Calculated properties

crystal	system	theory	remark	result
the reaction O3* → O2* + O* on Ru(10-11)	-	harmonic transition-state theory on RPBE//rev-vdW-DF2	it probably has a faster way to split; no saddle, as the path falls straight to the products; a reactant or product has no intact minimum	log10 k_b (s⁻¹ per site, unit coverages) at 300 °C -11.2
reaction MoCp2(NH)* + H* → MoCp(NH)* + CpH* on Mo/N-terminated β-Mo2N(001)	-	harmonic transition-state theory on optB88-vdW//rev-vdW-DF2	the same calculation in rev-vdW-DF2 missed its lab check on barriers; a lower path, on which other bonds change too, may exist	log10 k_b (s⁻¹ per site, unit coverages) at 300 °C -6.5
*CH3OH → *CH2OH + *H on CO*-precovered Rh(111), 9.9 CO* nm⁻²	cell cross-section 1.01 nm^2	harmonic transition-state theory on RPBE//rev-vdW-DF2	the barrier may be too high, as the path starts above the reactants' lowest state	log10 k_b (s⁻¹ per site, unit coverages) at 300 °C 12.3
reaction SiI* + H* → HI* + Si* on Si-terminated tetragonal MoSi2(112) precovered with 7.3 Si per nm²	cell cross-section 1.24 nm^2	harmonic transition-state theory on optB88-vdW//rev-vdW-DF2	the same calculation in rev-vdW-DF2 missed its lab check on clean surfaces' barriers; an adsorbed state may be short-lived; the surface itself rearranges; the layer rearranges into a lower form than its reference; the search may have missed a lower arrangement of the layer; only an estimate, as no saddle converged	log10 k_b (s⁻¹ per site, unit coverages) at 300 °C 0.9
reaction cyclo[CH2CH2CH2CHCHCH]* → chd* + H* on Si-terminated C49-TiSi2(021) (axes a < c < b)	chd: 1,3-cyclohexadiene	harmonic transition-state theory on r2SCAN+rVV10//rev-vdW-DF2	the same calculation in rev-vdW-DF2 missed its lab check on barriers	log10 k_b (s⁻¹ per site, unit coverages) at 300 °C 3.7
the reaction Mo(N(CH3)2)4* → Mo(CH3NCH2)(N(CH3)2)3* + H* on Mo(110) precovered with 14.3 Si per nm²	1.75 nm² cell	harmonic transition-state theory on RPBE//rev-vdW-DF2	an adsorbed state may be short-lived; the surface itself rearranges	log10 k_b (s⁻¹ per site, unit coverages) at 300 °C 12.5
SiCl3N(C(CH3)(NCH3))(CH3)* → SiCl2N(C(CH3)(NCH3))(CH3)* + Cl* on the Si-terminated CoSi2(111) surface	-	harmonic transition-state theory on rev-vdW-DF2	this method missed its lab check on barriers; the saddle is mainly another motion than the bond's breaking	log10 k_b (s⁻¹ per site, unit coverages) at 300 °C -8.1; log₁₀ of the surface reaction probability per collision from the gas phase at 300 °C -9.1
Ir(CH2CHCH2)(CO)3* + H* -> Ir(CO)3* + CH3CHCH2* on Ir (111)	-	harmonic transition-state theory on r2SCAN+rVV10//rev-vdW-DF2	the same calculation in rev-vdW-DF2 missed its lab check on barriers; the saddle is only one stage's, and another may be higher; a lower path, on which other bonds change too, may exist; the barrier may be far too high, as the path may not begin at the reactant's lowest pose; DFT didn't follow the whole path	log10 k_b (s⁻¹ per site, unit coverages) at 300 °C -3.2
Al(acac)(CH3)* → Al(CH3)* + acac* on the Al/Co-terminated CoAl(110) surface	acac: acetylacetonate	harmonic transition-state theory on rev-vdW-DF2	this method missed its lab check on barriers; the saddle has no imaginary mode on a rigid slab; DFT didn't follow the whole path	log10 k_b (s⁻¹ per site, unit coverages) at 300 °C 9.6
H–I bond cleavage in adsorbed HI, leaving H* and I*, on TaSi2(10-12) with Si termination	-	harmonic transition-state theory on RPBE//rev-vdW-DF2	the surface itself rearranges	log10 k_b (s⁻¹ per site, unit coverages) at 300 °C 1.9
the reaction AlH(CH3)2Cl* → Al(CH3)2Cl* + H* on Al-terminated θ-CuAl2(001)	-	harmonic transition-state theory on rev-vdW-DF2	this method missed its lab check on barriers	log10 k_b (s⁻¹ per site, unit coverages) at 300 °C 11.0
reaction WBr5* + SiCl3* → WBr4* + SiBrCl3* on the Si-terminated tetragonal WSi2(112) surface	-	harmonic transition-state theory on optB88-vdW//rev-vdW-DF2	the same calculation in rev-vdW-DF2 missed its lab check on barriers; the surface itself rearranges; further bonds break past the saddle	log10 k_b (s⁻¹ per site, unit coverages) at 300 °C 7.2
surface reaction CH3C(CH3)O* → CH3CCH3* + O* on the Al-terminated γ-TiAl(110) surface	-	harmonic transition-state theory on rev-vdW-DF2	this method missed its lab check on barriers; a lower minimum than the products' lies just after the saddle	log10 k_b (s⁻¹ per site, unit coverages) at 300 °C 3.7
conversion of adsorbed Ta(CH3)3Cl2 and adsorbed AlI2 into adsorbed Ta(CH3)3Cl and adsorbed AlClI2 on Al-terminated Al3Ta(110)	-	harmonic transition-state theory on optB88-vdW//rev-vdW-DF2	the same calculation in rev-vdW-DF2 missed its lab check on barriers; only an estimate, as no saddle converged	log10 k_b (s⁻¹ per site, unit coverages) at 300 °C -3.8
SiHCl3* → SiHCl2* + Cl* on the Si-terminated Mo3Si(110) surface	-	harmonic transition-state theory on RPBE//rev-vdW-DF2	DFT didn't follow the whole path	log10 k_b (s⁻¹ per site, unit coverages) at 300 °C 5.2; log₁₀ of the surface reaction probability per collision from the gas phase at 300 °C -6.8